According to DFT (PBEsol), the (100) surface of tetragonal Ba1 Ca2 O1 Sb2 Sr1 [I4mm] (7.2 Å thick) has a work function Φ of 3.19 eV.
At the HSE06 hybrid DFT level, a (11$\bar{2}$0) thin film of Au1 In1 Sc1 (~9 Å thick, outermost In replaced by Al) shows a work function Φ of 4.28 eV.
According to r2SCAN+SOC, the (110) surface of tetragonal Al1 Ru4 Ta2 Ti1 [P4/mmm] (8.7 Å thick) has a work function Φ of 4.62 eV.
According to BEEF-vdW, the (100) surface of orthorhombic Rh1 V1 [Cmmm] (11.5 Å thick) has a work function Φ of 4.69 eV.
At the DFT-LDA level, a (10$\bar{1}$1) thin film of Mg1 Zr2 (~14 Å thick, outermost Mg replaced by Ca) shows a work function Φ of 3.55 eV.
At the r2SCAN+D3(BJ)+SOC level, the (010) surface of orthorhombic Hf2 N1 [Pnnm] (5.4 Å thick) shows a work function Φ of 3.73 eV.
According to r2SCAN meta-GGA, a (100) thin film of Pd1 Pt1 Zn4 (film thickness ~8 Å, plane indexed on the ordered lattice, Cd replacing the outermost Zn atoms) has a work function Φ of 3.70 eV.
According to r2SCAN meta-GGA, the (110) surface of tetragonal Ag1 Al2 Mn1 [P4/mmm] (5.9 Å thick) has a work function Φ of 4.58 eV.
At the r2SCAN meta-GGA level, the (100) surface of orthorhombic Ag3 Cu1 In1 [Pnma] (13.9 Å thick) shows a work function Φ of 4.25 eV.
At the HSE06 hybrid DFT level, the (001) surface of orthorhombic Np1 Si1 [Cmcm] (6.8 Å thick) shows a work function Φ of 3.87 eV.
At the optB88-vdW level, the (110) surface of Zr4PtCu [P4/mmm] (7.0 Å film) shows a work function Φ of 4.04 eV.
At the r2SCAN meta-GGA level, the (001) surface of Zr2CuSi4 [Cmcm] (9.2 Å film) shows a work function Φ of 4.40 eV.
At the SCAN+rVV10 level, the (100) surface of orthorhombic In2 Te1 [Cmcm] (6.5 Å thick) shows a work function Φ of 4.28 eV.
According to AM05, the (110) surface of tetragonal As1 La2 Te1 [P4/mmm] (9.4 Å thick) (remark: doubtful) has a work function Φ of 2.77 eV.
At the DFT (PBEsol) level, the (100) surface of monoclinic C5 Hf1 Nb2 Ta2 [C2/m] (10.6 Å thick) shows a work function Φ of 3.92 eV.
At the DFT (PBEsol) level, the (100) surface of monoclinic Mo6 Nb3 W1 [P2$_1$/m] (15.0 Å thick) shows a work function Φ of 3.69 eV.
According to r2SCAN meta-GGA, the (100) surface of D022 MoNi3 [I4/mmm] (3.5 Å film) has a work function Φ of 4.91 eV.
At the BEEF-vdW level, the (100) surface of tetragonal Co1 Ge1 Pr1 [P4/nmm] (4.1 Å thick) shows a work function Φ of 3.38 eV.
According to r2SCAN+SOC, the (110) surface of L10 TaIr (6.0 Å thick) has a work function Φ of 4.74 eV.
According to HSE06 hybrid DFT, the (101) surface of YB4 [P4/mbm] (5.2 Å film) has a work function Φ of 3.98 eV. Experiment gives YB4 (phase not stated) a work function of 3.45 eV (1890 K, effective work function, approximate, thermionic emission).
At the r2SCAN meta-GGA level, the (10-10) surface of Pt2In3 [P-3m1] (3.9 Å film) shows a work function Φ of 4.39 eV.
At the MS-PBEl level, a 2D sheet of Mo3 S4 Se4 Ta1 (remark: doubtful) shows a work function Φ of 5.42 eV.
At the r2SCAN meta-GGA level, the (100) surface of RuPt4Pd3 [I4/mmm] (9.7 Å film) shows a work function Φ of 5.32 eV.
At the r2SCAN meta-GGA level, a (10$\bar{1}$0) thin film of Au5 Ta1 (~13 Å slab cut parallel to {11-20} of the hexagonal parent structure, with Hg occupying the outermost Au sites) shows a work function Φ of 4.36 eV.
According to DFT (PBEsol), the (110) surface of ZrAuGa [F-43m] (8.8 Å film) has a work function Φ of 3.94 eV.
According to HSE06 hybrid DFT, the (10$\bar{1}$0) surface of hexagonal C1 Co1 Zr1 [P$\bar{6}$2m] (5.1 Å thick) (remark: doubtful: the cells may be in different spin or electronic states, so their differences needn't come from the stated change) has a work function Φ of 3.14 eV.
According to r2SCAN meta-GGA, the (110) surface of tetragonal Cu5 Rh1 [P4/mmm] (5.5 Å thick) has a work function Φ of 4.70 eV.
According to HSE06 hybrid DFT, the (110) surface of FeB-type TiSi (7.9 Å thick) has a work function Φ of 3.98 eV.
At the MVS level, the (001) surface of Ni4Al [I4/m] (7.1 Å film) shows a work function Φ of 4.85 eV.
According to r2SCAN meta-GGA, the (110) surface of tetragonal Ag1 Al4 Ni3 [P4/mmm] (4.1 Å thick) has a work function Φ of 4.73 eV.
According to DFT (PBEsol), the (0001) surface of Ti2W3 [R-3m] (9.1 Å film) has a work function Φ of 3.55 eV.
According to HSE06 hybrid DFT, the (100) surface of tetragonal Hf2 Mg1 Ni2 [P4/mbm] (14.4 Å thick) has a work function Φ of 3.86 eV.